Calculated properties

Task: estimate the PBE result for WMoO6 (Cmm2) (started as Cmm2 (form 1)).
Answer: unit cell dimension a 10.80 Å, unit cell dimension b 10.83 Å, unit-cell edge length c 3.945 Å, density 5.409 g/cm^3, mean nearest-neighbour distance 1.784 Å and smallest separation between any tungsten atom and another atom 1.793 Å

Q: What does rev-vdW-DF2 give for CdSn2CuO4 (P4mm) (at a pressure of 1 GPa)?
A: The unit cell dimension a is 3.881 Å, the unit-cell edge length c is 8.405 Å, the density is 6.262 g/cm^3, the mean nearest-neighbour distance is 2.133 Å, the minimum first-shell coordination distance d_min of O is 1.959 Å and the maximum first-shell bond length around oxygen is 2.313 Å.